Calculated properties

crystal  case  functional  remark  nuclear quadrupole coupling constant C_Q of ¹⁷O [MHz]
a-InGaZnO$_4$  O atom (bonded to 1 In, 1 Ga and 1 Zn; to 1 In, 1 Ga and 2 Zn without the defect; 2.56 Å from the defect) at interstitial H (charge -1; as a hydroxyl; nearest metals Zn at 2.4 Å, Zn at 2.5 Å, In at 2.6 Å, Zn at 3.0 Å and Ga at 3.4 Å)  HSE06 on r2SCAN geometries  such values missed their lab check; a learned potential made the glass; metals trap two of the electrons, and in HSE06 such forms are almost never as stable as charge +1  5.65